Calculated properties

- amorphous In-Ga-Zn oxide (In:Ga:Zn = 1:1:2), H atom (neighbours Zn at 1.69 Å (which has 3 O), Zn at 1.72 Å (3 O); nearest O at 2.60 and 2.84 Å) at an O vacancy holding one H (charge +1; as H on metal; the missing O was bonded to 1 Ga and 3 Zn; nearest metals Zn at 1.8 Å, Zn at 1.8 Å, Zn at 2.2 Å, Ga at 2.7 Å and Zn at 3.3 Å): HSE06 on r2SCAN geometries (remark: such values missed their lab check, which had only other elements; a learned potential made the glass) ²H quadrupole coupling C_Q (eQV_zz/h) 0.057 MHz, EFG tensor asymmetry 0.40